Calculated properties

According to PBEsol on HSE06 geometries, the Ti_Mg–Vac_Mg pair in magnesium monoxide (charge +2, spin 1, about C2v symmetry, nucleus: Mg with 6 O at 2.00 to 2.24 Å, 2.24 Å from the atom with the most spin, mean of 2 alike) (remark: HSE06, which gave the structure, may spread the hole too far; the isotropic part lacks core polarization) has an isotropic ²⁵Mg hyperfine coupling a of 1.45 MHz and an axial ²⁵Mg hyperfine coupling b (A∥ = a + 2b) of -0.24 MHz.
At the HSE06 hybrid DFT level, the Mg_Al–Zr_Al pair in α-aluminum(III) oxide (R-3c) (charge +1, spin 1/2, about C1 symmetry, nucleus: Mg with 6 O at 1.89 to 2.37 Å, part of the defect, 2.37 Å from the atom with the most spin) (remark: the isotropic part lacks core polarization) shows an isotropic ²⁵Mg hyperfine coupling a of 1.97 MHz and an axial ²⁵Mg hyperfine coupling b (A∥ = a + 2b) of -0.39 MHz.
According to HSE06 hybrid DFT, the Mg_Si–P_Si pair in 4H-carborundum (4H polytype, charge +1, spin 1, on the quasi-cubic site of Si and the quasi-cubic site of Si, about C1 symmetry, nucleus: Mg with 4 C at 2.08 to 2.15 Å, part of the defect, 2.15 Å from the atom with the most spin) (remark: the isotropic part lacks core polarization) has an isotropic ²⁵Mg hyperfine coupling a of 7.64 MHz and an axial ²⁵Mg hyperfine coupling b (A∥ = a + 2b) of 1.82 MHz.